## V2NbN3 in P-6, No. 174, +2.25% biaxial strain in the (0001) plane
PET-OMAD-S (machine-learned potential) results
energy relative to the unstrained cell: 18.41 meV/atom
mean in-plane stress, positive in tension: 13.00 GPa

## Cd3Hg2S2Te3 in Cm, +3% biaxial strain in the (001) plane
DFT-LDA results
energy relative to the unstrained cell: 7.575 meV/atom
mean in-plane stress, positive in tension: 1.359 GPa

## ordered Sn0.125Si0.875C in P3m1, No. 156, -1% uniaxial strain along [0001]
MACE-MPA-0+D3(BJ) (machine-learned potential) results
energy relative to the unstrained cell: 1.717 meV/atom
uniaxial stress, positive in tension: -5.058 GPa

## ordered Zr0.5Ti0.5O2 in I-4m2, No. 119, +1.6% biaxial strain in the (001) plane
rigid-ion Morse (force field) results
energy relative to the unstrained cell: 8.225 meV/atom
mean in-plane stress, positive in tension: 6.222 GPa

## AlN, -3% uniaxial strain along [11-20]
revPBE+D3 results
remark: doubtful: it includes the strain energy of another functional's geometry
energy relative to the unstrained cell: 2.352 meV/atom

## Y2CdS4 thiospinel, +3% biaxial strain in the (001) plane
PET-OMat-S (machine-learned potential) results
energy relative to the unstrained cell: 10.27 meV/atom
mean in-plane stress, positive in tension: 2.115 GPa

## NbP in I4_1md, No. 109, -1% biaxial strain in the (001) plane
DFT (PBEsol) results
energy relative to the unstrained cell: 3.533 meV/atom
mean in-plane stress, positive in tension: -3.773 GPa

## Ni3CuAl4 in R-3m, No. 166, +1% biaxial strain in the (0001) plane
SevenNet-l3i5 (machine-learned potential) results
energy relative to the unstrained cell: 2.149 meV/atom
mean in-plane stress, positive in tension: 2.766 GPa

## MoS2, two-dimensional crystal, +2.4% biaxial strain in its plane
REBO (force field) results
energy relative to the unstrained cell: 19.97 meV/atom
mean in-plane stress, positive in tension: 4.398 N/m

## SiGe in Imm2, -2% biaxial strain in the (001) plane
GFN1-xTB (tight binding) results
energy relative to the unstrained cell: 9.178 meV/atom
mean in-plane stress, positive in tension: -3.186 GPa

## NiCu3 in R-3m, -0.5% biaxial strain in the (0001) plane
MEAM (force field) results
energy relative to the unstrained cell: 0.573 meV/atom
mean in-plane stress, positive in tension: -1.619 GPa

## IrPtO4 in Cmmm, -2% uniaxial strain along [100]
MACE-MPA-0 (machine-learned potential) results
energy relative to the unstrained cell: 4.189 meV/atom
uniaxial stress, positive in tension: -6.162 GPa

## SiO2 in Ima2, No. 46, +0.5% biaxial strain in the (001) plane
non-SCC DFTB (tight binding) results
energy relative to the unstrained cell: 0.355 meV/atom
mean in-plane stress, positive in tension: 0.682 GPa

## ScTaN2 in P63/mmc, +3% shear strain between [0001] and [1-100]
PET-OMat-S (machine-learned potential) results
energy relative to the unstrained cell: 5.906 meV/atom
shear stress: 5.716 GPa

## LiCuIn2Se4 in I-4, No. 82, -1.2% biaxial strain in the (001) plane
PET-OMAD-S (machine-learned potential) results
energy relative to the unstrained cell: 1.023 meV/atom
mean in-plane stress, positive in tension: -0.558 GPa

## wurtzite InSb, +2% biaxial strain in the (0001) plane, other dimensions held
AM05 results
energy relative to the unstrained cell: 8.841 meV/atom
mean in-plane stress, positive in tension: 1.829 GPa